Simulation summary

MACE-MPA-0 (machine-learned potential) gives Au2Ag3 [C2/m] a volume of 18 Å³ per atom.
PET-OMat-S (machine-learned potential) predicts that In2PtCu3Ce4 [Amm2, no. 38] has a volume of 23 Å³ per atom.
PET-MAD-S 1.6 (machine-learned potential) predicts that ordered Li2Si0.5Ge0.5S3 [Cm, no. 8] has a volume of 20 Å³ per atom.
r2SCAN gives Al5RuCuCo2Pt [Cm, no. 8] a volume of 14 Å³ per atom.
r2SCAN gives AuTi2 [I4/mmm, no. 139] a volume of 17 Å³ per atom.
r2SCAN predicts that GaAl3P3Bi [Cm, no. 8] has a volume of 23 Å³ per atom.
PET-OMAD-S (machine-learned potential) gives ordered LaTe0.75S1.25 [P2, no. 3] a volume of 26 Å³ per atom.
PBEsol predicts that SnHfGe2O8 [Imm2, no. 44] has a volume of 11 Å³ per atom.